Calculations on Ag$_{2}$ZnTeI$_{2}$ (#31) with r2SCAN+rVV10, averaged at 300 K yield an avg. m$_{h}$* of 0.68 m₀.
Calculations on Na$_{2}$BeSiO$_{4}$ (#82) with HSE06 (remark: without LO-TO splitting) yield an ω$_{max}$(Γ) of 923 cm⁻¹.
With HSE06, we obtain for NaSbSe$_{2}$ (#9) a computed lowest direct bandgap of 1.31 eV. Experiment gives NaSbSe2 (Fm-3m) a band gap of 1.3 eV (298 K, approximate).
Calculations on LuSBr (#59) with r2SCAN+rVV10 yield a computed E$_{P}$ at the smallest direct gap of 0.00 eV.
Calculations on Zr$_{4}$ReGa$_{3}$ (#140) with PBE yield an E$_{f}$ of -0.48 eV per atom.
With r²SCAN, we obtain for Cs$_{2}$LaAcO$_{4}$ (#164) an optical permittivity ε$_{opt}$ of 3.78, a minimum optical vibrational frequency of 29 cm⁻¹ and a highest phonon frequency of 437 cm⁻¹.
With an optimally tuned hybrid with spin-orbit coupling, we obtain for Zn$_{3}$WO$_{6}$ (#146) a computed band-gap energy of 4.70 eV.
With r²SCAN, we obtain for Li$_{2}$MgSiS$_{4}$ (#31) a total magnetic moment per atom of 0.00 μB per atom.